| compound | symmetry | case | theory | remark | result |
|---|---|---|---|---|---|
| Sc3Zr4Ir4Cu3Sn3Sb4 | C2, no. 5 | (20-1) slab | DFT-r2SCAN | - | IP 4.02 eV |
| AgCu3I4 | R3m, no. 160 | (11-20) slab | DFT-r2SCAN | - | surface energy γ 0.10 J/m^2 |
| BeRh2O4 | Pnma, no. 62 | (103) slab | DFT-r2SCAN | - | surface energy γ 1.67 J/m^2 |
| La4AgCu3O4Se4 | P-42m | - | DFT-HSE06 | - | theoretical energy band gap 2.49 eV |
| MnTi2O4 | Pnnm, no. 58 | (021) slab | DFT-r2SCAN | on (021), next to Mn | r2SCAN dissociative adsorption energy of H2 (adjacent fragments) -0.42 eV |
| NiSi5P4 | I-4, no. 82 | H interstitial defect (H_i) | the study of a defect (r2SCAN+rVV10, against HSE06's band edges) | - | energy of formation of the defect with the Fermi energy at the gap centre, in the growth limit that favours it 1.33 eV |
| Ta2FeOsAl2 | P21/m | (11-1) surface | DFT-r2SCAN | - | surface energy γ 2.64 J/m^2 |
| LiNi8Ga3O16 | Pm | - | DFT-r2SCAN | - | mean atomic volume 9.6 Å^3/atom |
| NbVO5 | P2_1/m, no. 11 | nonmagnetic calculation | r2SCAN+rVV10 | - | mass per unit volume 4.10 g/cm3; cohesive energy per atom 6.39 eV/atom |
| L10 TiGa | P4/mmm | (110) surface, sites: 2 | RPA, on RPBE's structures | - | ΔE_ads of CO at the RPA level -1.14 eV |
| Ca3Nb4O12F2 | C2/c, no. 15 | - | DFT-r2SCAN | - | magnetic moment per atom 0.00 μB per atom |
| ScB3C3 | P-62m, no. 189 | - | DFT-r2SCAN | - | incompressibility 172 GPa |
| Li4HfTiO6 | C2/c, no. 15 | - | DD-r2SCANH with spin-orbit coupling | - | theoretical energy band gap 6.19 eV |
| Cs2SiF6 (cesium hexafluorosilicate) | Fm-3m, no. 225 | - | r2SCAN+rVV10 | - | incompressibility 23 GPa |
| Sr8InSn7O24 | P-1, no. 2 | (01-1) slab | DFT-r2SCAN | - | surface energy γ 1.35 J/m^2 |
| FeCr7N8 | P2/m, no. 10 | neutral vacant N site (Va_N) | DFT-r2SCAN | - | change in net magnetic moment per vacancy 1 μB |